DFT results

Ba3Sn2 [P43212], -1.5% uniaxial strain along [001] / DFT-r2SCAN / mean ε_trans 0.424 %
trigonal AlN3Sc2 [P-3m1, no. 164], +1% [1-100] uniaxial strain / DFT-PBEsol / mean ε_trans -0.206 %
tetragonal BaMoS4 [I41/a, no. 88], -3% [001] uniaxial strain / DFT-r2SCAN / mean ε_trans 1.069 %
CoNiSi4 [R-3m], +1.5% uniaxial strain along [11-20] / DFT-PBE / mean ε_trans -0.410 %
tetragonal Pb2S3Sn [I4/mmm, no. 139], -1.5% [001] uniaxial strain / DFT-PBE / mean ε_trans 0.157 %
C11b AlCr2 [I4/mmm, no. 139], +2% [110] uniaxial strain / DFT-PBE / mean ε_trans -0.507 %
hexagonal Bi3Sr5 [P63/mcm, no. 193], +1.5% [1-100] uniaxial strain / DFT-PBEsol / mean ε_trans -0.353 %
rhombohedral ordered Ga0.4Al0.6P0.6As0.4 [R3m, no. 160], +1.5% [0001] uniaxial strain / DFT-PBE / mean ε_trans -0.273 %